First-principles data

Q: What does HSE06 hybrid DFT give for MgScNi in I4mm?
A: The lowest q = 0 optical phonon frequency ν_opt (minus sign if imaginary) is 178.1 cm^-1.

Q: What does vdW-DF2 give for LiCuInAlTeS3 in P1?
A: The effective mass of electrons is 0.21 m_e.

Q: What does HSE06 hybrid DFT give for Ca3AlN3 in P4/mmm?
A: The compression modulus is 80 GPa.

Q: What does GGA-PBEsol give for CdZn3O4 in P-4m2 (remark: without LO-TO splitting)?
A: The highest phonon wavenumber at q = 0 (without LO–TO splitting) is 521 cm^-1.

Task: estimate the vdW-DF3-opt2 result for TiNbVW in F-43m ((001) plane strained biaxially by +1.5%, remaining dimensions unchanged).
Answer: average DOS within approximately ±0.2 eV of the Fermi level 1.723 states/eV per atom, Fermi velocity averaged over the Fermi surface 3.721 10⁵ m/s, strain energy 8.714 meV per atom and mean in-plane stress σ∥ (positive = tensile) 5.819 GPa

Task: estimate the LDA (VWN) result for Nb4CN in Cmmm.
Answer: average DOS within approximately ±0.2 eV of the Fermi level 0.662 states/eV per atom

Task: estimate the HSE06 hybrid DFT result for Zr8AgAuIn2 in C2/m.
Answer: formation energy -0.24 eV/atom

Task: estimate the r2SCAN meta-GGA result for RbK2AgO2 in I4/mmm (remark: without LO-TO splitting).
Answer: highest phonon wavenumber at q = 0 (without LO–TO splitting) 520 cm^-1

Task: estimate the HSE06 hybrid DFT result for Fe2NiPd in C2/m.
Answer: total magnetic moment per atom 1.85 Bohr magnetons per atom

Q: What does rev-vdW-DF2 give for Mg2Ni4AsP3 in Amm2 (applied [100]–[001] shear of +5.4%)?
A: The calculated Eg is 0.00 eV.

Task: estimate the GGA-PBEsol result for AuInTe2 in I-42m.
Answer: hole effective mass (harmonic mean over directions) 0.374 m_e, modulus of rigidity (Hill average) 7.15 GPa, E_Hill 19.01 GPa, C11 31.64 GPa, C12 28.31 GPa and C13 6.93 GPa

Q: What does GGA-PBEsol give for LiVF6 in C2/m (uniaxial [001] strain of +1.2%)?
A: The static k value is 8.1.